Computed values

We ran LDA+U, by the generalised Bloch theorem on FeF3 (P21/m) and found that its spin-spiral energy gain over the lowest collinear state from the generalized Bloch theorem is 3.5 meV per magnetic atom and its spin-spiral wavelength λ (generalised Bloch theorem) is 20 Å. When Cr1 Fe3 O6 (Cm) is calculated with LDA+U, by the generalised Bloch theorem, the spin-spiral energy gain over the lowest collinear state from the generalized Bloch theorem is 13.0 meV per magnetic atom.